[r2SCAN] Al8Ga [I4/mmm, no. 139]: density = 3.29 g/cm³, energy relative to competing phases = 26 meV per atom, cohesive energy of the solid = 3.48 eV per atom, DOS at EF = 0.37 per eV per atom
[r²SCAN+rVV10] C4NbTh3 [Pm-3m, no. 221]: density = 10.21 g/cm³, energy relative to competing phases = 262 meV per atom, cohesive energy of the solid = 7.31 eV per atom, DOS at EF = 0.46 per eV per atom